First-principles data

formula; symmetry; method; total magnetic moment per atom [μ_B/atom]
Bi₂Sn₂Sb₂Te₂Se₃; R3̄m, no. 166; GGA-PBE; 0.00
Na₂AgNbO₂; P6̄m2, no. 187; r²SCAN; 0.00
cubic CaSiO₃ perovskite; Pm3̄m, no. 221; GGA-PBE; 0.00
Mg2CoFeO4; Imma; r²SCAN+U; 0.88
Mg₅O₄F₂; P3̄m1, no. 164; r²SCAN+rVV10; 0.00
Ba3Ti2O6(O2); P1; r²SCAN; 0.00
LiBiO₂; Ibam, no. 72; r²SCANh; 0.00
Sc₃Ti₂Ga₃; P6₃/mcm, no. 193; GGA-PBE; 0.00